Calculated properties

We ran DFT (r2SCAN) on orthorhombic LaMg$_4$Cu (space group Pmma) and found that its nearest-neighbour Mg–Cu distance is 2.62 Å and its nearest-neighbour La–Cu distance is 3.04 Å.
We ran r2SCAN+U+rVV10 on CuPt2F12 (space group P-1) and found that its main component V$_{zz}$ of the EFG tensor at Cu is 24.3 ×10²¹ V/m², its asymmetry parameter η of the Cu EFG tensor is 0.60, its modulus of the copper nuclear quadrupole coupling e²Qq/h is 129 MHz and its maximum copper nuclear quadrupole resonance (NQR) frequency is 68.3 MHz.